Relaxed structures from a DFT study of the reaction Ga(C2H5)3(g) → Ga(C2H5)2* + C2H5* (dissociative adsorption) at neighbouring atoms of two dimers in one row (bare Si and bare Si) on otherwise H-covered Si(001)-2×1

They can include metastable forms and reference structures, such as a clean host or a free molecule. Learned potentials proposed many of the starting structures, and made any amorphous part.

A slab (C6GaH61Si112), relaxed in r2SCAN+rVV10 with the first 64 atoms held:
180
Lattice="15.3748 0 0 0 15.3748 0 0 0 30" pbc="T T F"
H 1.922 0.789 6
H 5.766 0.789 6
H 9.609 0.789 6
H 13.453 0.789 6
H 1.922 3.055 6
H 5.766 3.055 6
H 9.609 3.055 6
H 13.453 3.055 6
H 1.922 4.633 6
H 5.766 4.633 6
H 9.609 4.633 6
H 13.453 4.633 6
H 1.922 6.899 6
H 5.766 6.899 6
H 9.609 6.899 6
H 13.453 6.899 6
H 1.922 8.476 6
H 5.766 8.476 6
H 9.609 8.476 6
H 13.453 8.476 6
H 1.922 10.742 6
H 5.766 10.742 6
H 9.609 10.742 6
H 13.453 10.742 6
H 1.922 12.32 6
H 5.766 12.32 6
H 9.609 12.32 6
H 13.453 12.32 6
H 1.922 14.586 6
H 5.766 14.586 6
H 9.609 14.586 6
H 13.453 14.586 6
Si 1.922 1.922 6.968
Si 5.766 1.922 6.968
Si 9.609 1.922 6.968
Si 13.453 1.922 6.968
Si 1.922 5.766 6.968
Si 5.766 5.766 6.968
Si 9.609 5.766 6.968
Si 13.453 5.766 6.968
Si 1.922 9.609 6.968
Si 5.766 9.609 6.968
Si 9.609 9.609 6.968
Si 13.453 9.609 6.968
Si 1.922 13.453 6.968
Si 5.766 13.453 6.968
Si 9.609 13.453 6.968
Si 13.453 13.453 6.968
Si 0 1.922 8.327
Si 3.844 1.922 8.327
Si 7.687 1.922 8.327
Si 11.531 1.922 8.327
Si 0 5.766 8.327
Si 3.844 5.766 8.327
Si 7.687 5.766 8.327
Si 11.531 5.766 8.327
Si 0 9.609 8.327
Si 3.844 9.609 8.327
Si 7.687 9.609 8.327
Si 11.531 9.609 8.327
Si 0 13.453 8.327
Si 3.844 13.453 8.327
Si 7.687 13.453 8.327
Si 11.531 13.453 8.327
Si 3.882 -0.001 9.689
Si 7.655 0 9.688
Si 11.564 0.001 9.685
Si 15.345 0 9.686
Si 3.871 3.842 9.682
Si 7.65 3.845 9.685
Si 11.561 3.847 9.688
Si 15.341 3.843 9.683
Si 3.875 7.687 9.682
Si 7.655 7.687 9.682
Si 11.573 7.684 9.677
Si 15.345 7.686 9.681
Si 3.872 11.534 9.681
Si 7.651 11.531 9.686
Si 11.562 11.53 9.687
Si 15.343 11.532 9.684
Si 9.617 7.69 10.944
Si 1.919 3.838 10.96
Si 9.601 3.84 10.966
Si 1.922 7.686 10.958
Si 1.922 11.533 10.96
Si 9.605 11.544 10.962
Si 1.925 15.369 10.961
Si 9.611 15.371 10.96
Si 5.758 3.833 11.122
Si 13.453 3.839 11.126
Si 5.765 7.694 11.121
Si 13.458 7.689 11.121
Si 5.756 11.546 11.121
Si 13.455 11.538 11.124
Si 5.77 15.365 11.138
Si 13.454 15.373 11.125
Si 1.923 1.916 12.277
Si 9.608 1.917 12.28
Si 1.918 5.762 12.27
Si 9.621 5.781 12.276
Si 1.924 9.608 12.272
Si 9.633 9.602 12.264
Si 1.929 13.451 12.284
Si 9.599 13.458 12.29
Si 5.765 1.919 12.534
Si 13.454 1.918 12.53
Si 5.735 5.764 12.508
Si 13.463 5.764 12.52
Si 5.749 9.622 12.51
Si 13.464 9.612 12.516
Si 13.448 13.456 12.532
Si 5.784 13.448 12.554
Si 7.782 9.755 13.725
Si 0.111 1.915 13.771
Si 3.733 1.913 13.774
Si 7.797 1.91 13.775
Si 11.423 1.912 13.771
Si 7.756 5.728 13.756
Si 0.111 5.762 13.769
Si 3.722 5.761 13.771
Si 11.439 5.76 13.769
Si 0.111 9.609 13.762
Si 3.73 9.61 13.772
Si 11.444 9.65 13.76
Si 3.742 13.444 13.783
Si 7.814 13.402 13.804
Si 11.418 13.446 13.771
Si 0.108 13.452 13.766
Si 8.486 7.755 14.64
Si 0.716 3.839 14.989
Si 3.124 3.836 14.99
Si 8.421 3.833 14.996
Si 10.827 3.84 14.989
Si 0.714 7.687 14.982
Si 3.121 7.686 14.988
Si 10.864 7.711 14.956
Si 0.71 11.529 14.985
Si 3.115 11.523 14.999
Si 10.778 11.539 14.998
Si 0.72 15.368 14.993
Si 3.13 15.366 15
Si 8.397 15.356 14.997
Si 10.808 15.367 14.994
Si 8.369 11.54 15.166
H 5.681 9.373 16.07
H 11.413 11.513 16.349
H 3.664 0.001 16.394
H 7.877 0.015 16.395
H 11.351 0.004 16.384
H 0.179 3.843 16.382
H 3.661 3.847 16.383
H 7.875 3.867 16.385
H 11.354 3.854 16.386
H 0.178 7.687 16.376
H 3.645 7.673 16.385
H 11.213 7.701 16.406
H 0.167 11.522 16.375
H 3.624 11.492 16.398
H 0.181 15.37 16.385
H 7.955 8.105 16.471
H 5.531 12.893 16.704
H 6.496 7.145 16.833
C 6.222 9.338 17.023
C 7.016 8.061 17.132
Ga 7.249 11.066 17.347
C 6.077 12.664 17.628
H 5.449 9.318 17.803
H 6.727 13.527 17.81
H 9.806 12.664 18.035
H 7.465 7.913 18.118
H 9.5 10.132 18.23
C 8.768 10.842 18.631
H 4.443 11.624 18.637
C 5.104 12.481 18.792
C 9.44 12.176 18.945
H 4.462 13.355 18.949
H 8.739 12.872 19.413
H 8.381 10.389 19.552
H 10.297 12.074 19.62
H 5.638 12.302 19.73

A slab (C6GaH61Si112), relaxed in r2SCAN+rVV10 with the first 64 atoms held:
180
Lattice="15.3748 0 0 0 15.3748 0 0 0 30" pbc="T T F"
H 1.922 0.789 6
H 5.766 0.789 6
H 9.609 0.789 6
H 13.453 0.789 6
H 1.922 3.055 6
H 5.766 3.055 6
H 9.609 3.055 6
H 13.453 3.055 6
H 1.922 4.633 6
H 5.766 4.633 6
H 9.609 4.633 6
H 13.453 4.633 6
H 1.922 6.899 6
H 5.766 6.899 6
H 9.609 6.899 6
H 13.453 6.899 6
H 1.922 8.476 6
H 5.766 8.476 6
H 9.609 8.476 6
H 13.453 8.476 6
H 1.922 10.742 6
H 5.766 10.742 6
H 9.609 10.742 6
H 13.453 10.742 6
H 1.922 12.32 6
H 5.766 12.32 6
H 9.609 12.32 6
H 13.453 12.32 6
H 1.922 14.586 6
H 5.766 14.586 6
H 9.609 14.586 6
H 13.453 14.586 6
Si 1.922 1.922 6.968
Si 5.766 1.922 6.968
Si 9.609 1.922 6.968
Si 13.453 1.922 6.968
Si 1.922 5.766 6.968
Si 5.766 5.766 6.968
Si 9.609 5.766 6.968
Si 13.453 5.766 6.968
Si 1.922 9.609 6.968
Si 5.766 9.609 6.968
Si 9.609 9.609 6.968
Si 13.453 9.609 6.968
Si 1.922 13.453 6.968
Si 5.766 13.453 6.968
Si 9.609 13.453 6.968
Si 13.453 13.453 6.968
Si 0 1.922 8.327
Si 3.844 1.922 8.327
Si 7.687 1.922 8.327
Si 11.531 1.922 8.327
Si 0 5.766 8.327
Si 3.844 5.766 8.327
Si 7.687 5.766 8.327
Si 11.531 5.766 8.327
Si 0 9.609 8.327
Si 3.844 9.609 8.327
Si 7.687 9.609 8.327
Si 11.531 9.609 8.327
Si 0 13.453 8.327
Si 3.844 13.453 8.327
Si 7.687 13.453 8.327
Si 11.531 13.453 8.327
Si 3.879 -0.001 9.685
Si 7.653 0 9.683
Si 11.564 0.001 9.681
Si 15.344 0.001 9.682
Si 3.877 3.844 9.685
Si 7.654 3.844 9.685
Si 11.56 3.845 9.687
Si 15.341 3.844 9.685
Si 3.88 7.687 9.686
Si 7.654 7.687 9.685
Si 11.561 7.685 9.684
Si 15.342 7.686 9.683
Si 3.877 11.531 9.684
Si 7.654 11.531 9.684
Si 11.564 11.531 9.682
Si 15.342 11.531 9.684
Si 1.923 0 10.957
Si 9.61 0 10.952
Si 1.921 3.844 10.959
Si 9.605 3.849 10.965
Si 1.922 7.686 10.956
Si 9.607 7.686 10.961
Si 1.923 11.531 10.958
Si 9.61 11.531 10.956
Si 13.454 0.004 11.119
Si 5.766 3.846 11.128
Si 13.451 3.845 11.128
Si 5.769 7.69 11.133
Si 13.452 7.683 11.121
Si 5.765 11.531 11.126
Si 13.453 11.53 11.123
Si 5.767 15.369 11.129
Si 1.922 1.921 12.275
Si 9.611 1.919 12.27
Si 1.92 5.766 12.275
Si 9.601 5.77 12.287
Si 1.922 9.607 12.272
Si 9.612 9.611 12.273
Si 1.922 13.454 12.273
Si 9.606 13.455 12.266
Si 5.763 1.919 12.525
Si 13.451 1.922 12.527
Si 5.77 5.767 12.535
Si 13.448 5.766 12.531
Si 5.773 9.616 12.534
Si 13.45 9.603 12.519
Si 5.771 13.447 12.535
Si 13.453 13.459 12.514
Si 11.424 13.457 13.747
Si 0.108 1.921 13.767
Si 3.734 1.92 13.769
Si 7.796 1.912 13.758
Si 11.42 1.921 13.769
Si 0.107 5.765 13.768
Si 3.734 5.766 13.767
Si 7.793 5.779 13.793
Si 11.417 5.77 13.776
Si 0.103 9.604 13.758
Si 3.735 9.61 13.767
Si 7.809 9.619 13.771
Si 11.425 9.604 13.763
Si 7.807 13.427 13.772
Si 0.103 13.457 13.758
Si 3.734 13.451 13.769
Si 0.717 3.843 14.987
Si 3.125 3.843 14.986
Si 8.4 3.83 14.978
Si 10.809 3.843 14.988
Si 0.714 7.688 14.986
Si 3.122 7.688 14.985
Si 8.382 7.709 15.027
Si 10.801 7.692 14.993
Si 0.695 11.53 14.97
Si 3.097 11.529 14.974
Si 8.413 11.526 15.047
Si 10.821 11.536 14.959
Si 0.715 15.373 14.985
Si 3.124 15.373 14.988
Si 8.403 15.362 14.975
Si 10.813 15.369 14.98
H 11.4 11.56 16.335
H 0.183 3.843 16.382
H 3.66 3.845 16.381
H 7.864 3.777 16.371
H 11.338 3.84 16.386
H 0.181 7.691 16.381
H 3.655 7.69 16.383
H 11.365 7.69 16.378
H 0.167 11.53 16.368
H 3.584 11.526 16.38
H 0.179 15.37 16.379
H 3.658 15.373 16.383
H 7.873 15.356 16.376
H 11.347 15.362 16.375
H 6.56 7.71 16.68
C 7.647 7.817 16.776
H 7.818 8.845 17.123
H 5.377 12.568 17.207
Ga 7.794 11.684 17.372
H 7.985 5.791 17.49
H 10.251 9.775 17.636
H 5.202 10.071 17.638
C 8.205 6.818 17.787
H 9.289 6.911 17.879
C 5.972 12.091 17.988
C 5.313 10.787 18.457
H 9.96 12.185 18.516
C 9.921 10.028 18.647
C 9.228 11.39 18.7
H 7.773 6.974 18.778
H 6.044 12.798 18.82
H 4.313 10.961 18.864
H 9.255 9.228 18.978
H 5.899 10.296 19.24
H 10.805 9.999 19.29
H 8.818 11.574 19.698

A slab (C6GaH61Si112), relaxed in r2SCAN+rVV10 with the first 64 atoms held:
180
Lattice="15.3748 0 0 0 15.3748 0 0 0 30" pbc="T T F"
H 1.922 0.789 6
H 5.766 0.789 6
H 9.609 0.789 6
H 13.453 0.789 6
H 1.922 3.055 6
H 5.766 3.055 6
H 9.609 3.055 6
H 13.453 3.055 6
H 1.922 4.633 6
H 5.766 4.633 6
H 9.609 4.633 6
H 13.453 4.633 6
H 1.922 6.899 6
H 5.766 6.899 6
H 9.609 6.899 6
H 13.453 6.899 6
H 1.922 8.476 6
H 5.766 8.476 6
H 9.609 8.476 6
H 13.453 8.476 6
H 1.922 10.742 6
H 5.766 10.742 6
H 9.609 10.742 6
H 13.453 10.742 6
H 1.922 12.32 6
H 5.766 12.32 6
H 9.609 12.32 6
H 13.453 12.32 6
H 1.922 14.586 6
H 5.766 14.586 6
H 9.609 14.586 6
H 13.453 14.586 6
Si 1.922 1.922 6.968
Si 5.766 1.922 6.968
Si 9.609 1.922 6.968
Si 13.453 1.922 6.968
Si 1.922 5.766 6.968
Si 5.766 5.766 6.968
Si 9.609 5.766 6.968
Si 13.453 5.766 6.968
Si 1.922 9.609 6.968
Si 5.766 9.609 6.968
Si 9.609 9.609 6.968
Si 13.453 9.609 6.968
Si 1.922 13.453 6.968
Si 5.766 13.453 6.968
Si 9.609 13.453 6.968
Si 13.453 13.453 6.968
Si 0 1.922 8.327
Si 3.844 1.922 8.327
Si 7.687 1.922 8.327
Si 11.531 1.922 8.327
Si 0 5.766 8.327
Si 3.844 5.766 8.327
Si 7.687 5.766 8.327
Si 11.531 5.766 8.327
Si 0 9.609 8.327
Si 3.844 9.609 8.327
Si 7.687 9.609 8.327
Si 11.531 9.609 8.327
Si 0 13.453 8.327
Si 3.844 13.453 8.327
Si 7.687 13.453 8.327
Si 11.531 13.453 8.327
Si 3.878 -0.001 9.684
Si 7.654 0 9.683
Si 11.564 0 9.681
Si 15.342 0.001 9.682
Si 3.877 3.844 9.685
Si 7.654 3.844 9.686
Si 11.559 3.845 9.688
Si 15.34 3.844 9.685
Si 3.88 7.687 9.686
Si 7.654 7.687 9.685
Si 11.563 7.684 9.683
Si 15.343 7.686 9.683
Si 3.877 11.531 9.683
Si 7.655 11.531 9.684
Si 11.565 11.532 9.681
Si 15.342 11.531 9.684
Si 1.922 0.002 10.956
Si 1.921 3.844 10.959
Si 9.605 3.85 10.968
Si 1.923 7.687 10.957
Si 9.608 7.682 10.959
Si 1.923 11.53 10.958
Si 9.611 11.533 10.954
Si 9.609 15.372 10.954
Si 13.453 0.003 11.12
Si 5.766 3.846 11.128
Si 13.45 3.844 11.128
Si 5.768 7.689 11.132
Si 13.453 7.683 11.122
Si 5.764 11.532 11.125
Si 13.453 11.53 11.123
Si 5.766 15.371 11.128
Si 1.922 1.922 12.274
Si 9.612 1.918 12.269
Si 1.92 5.766 12.275
Si 9.599 5.771 12.294
Si 1.925 9.607 12.275
Si 9.617 9.609 12.26
Si 1.92 13.455 12.271
Si 9.604 13.453 12.273
Si 5.764 1.92 12.525
Si 13.451 1.921 12.527
Si 5.769 5.766 12.535
Si 13.448 5.766 12.531
Si 5.774 9.616 12.532
Si 13.452 9.603 12.519
Si 5.769 13.449 12.532
Si 13.449 13.457 12.518
Si 0.108 1.921 13.767
Si 3.735 1.921 13.768
Si 7.798 1.913 13.757
Si 11.42 1.918 13.768
Si 0.107 5.766 13.768
Si 3.734 5.765 13.767
Si 7.787 5.779 13.802
Si 11.419 5.768 13.778
Si 0.105 9.605 13.759
Si 3.739 9.611 13.772
Si 7.816 9.623 13.753
Si 11.424 9.601 13.756
Si 7.8 13.433 13.776
Si 0.102 13.457 13.758
Si 3.732 13.454 13.764
Si 11.421 13.452 13.756
Si 0.715 -0.001 14.985
Si 3.123 -0.001 14.986
Si 0.717 3.843 14.987
Si 3.125 3.843 14.986
Si 8.404 3.828 14.982
Si 10.812 3.839 14.988
Si 0.716 7.689 14.987
Si 3.125 7.687 14.987
Si 8.383 7.718 15.017
Si 10.798 7.691 14.989
Si 0.697 11.532 14.972
Si 3.099 11.535 14.974
Si 8.403 11.528 15.038
Si 10.812 11.526 14.96
Si 8.401 15.366 14.981
Si 10.81 15.368 14.984
H 11.39 11.526 16.338
H 0.182 3.842 16.381
H 3.66 3.844 16.381
H 7.877 3.766 16.376
H 11.34 3.835 16.385
H 0.182 7.691 16.382
H 3.661 7.683 16.383
H 11.342 7.705 16.383
H 0.169 11.532 16.369
H 3.589 11.546 16.38
H 0.179 15.371 16.379
H 3.658 15.372 16.381
H 7.87 15.367 16.38
H 11.344 15.366 16.38
H 6.619 8.126 16.684
C 7.685 7.888 16.776
H 8.169 8.778 17.203
H 7.329 5.828 17.354
Ga 7.774 11.38 17.357
H 5.399 12.367 17.395
H 5.049 9.86 17.452
C 7.889 6.695 17.705
H 8.942 6.405 17.76
C 5.977 11.74 18.077
H 9.991 10.326 18.157
H 10.264 12.854 18.211
C 5.236 10.43 18.366
C 9.235 10.964 18.62
H 7.553 6.92 18.72
H 4.262 10.61 18.831
H 5.803 9.783 19.042
H 6.108 12.308 19.004
C 9.86 12.295 19.061
H 8.836 10.426 19.485
H 9.131 12.941 19.558
H 10.685 12.142 19.762
